DFT results

| Formula | Case | Theory | Remark | Result |
|---|---|---|---|---|
| an NbOI2-type monolayer of TaOCl2 | relaxed from a polar start | PBEsol | not checked against measurements; it has no polar well | lattice parameter along the metal-oxygen chain axis 3.840 Å; lattice constant along the direction of the halogen bridges 6.605 Å; vertical distance between the topmost and bottommost atoms 3.89 Å; metal dimerization, long minus short metal-metal distance across the halogen bridges 0.804 Å |
| ML NbOF2 (structure type: NbOI2) | relaxed from a polar initial structure | r²SCAN | not checked against measurements; another form is lower than the polar one | lattice parameter along the metal-oxygen chain axis 3.850 Å; lattice constant along the direction of the halogen bridges 5.946 Å; vertical distance between the topmost and bottommost atoms 3.15 Å; metal dimerization, long minus short metal-metal distance across the halogen bridges 0.557 Å; in-plane 2D polarization 133 pC/m; effective charge from the dipole moment per metal atom divided by its polar displacement 9.9 e |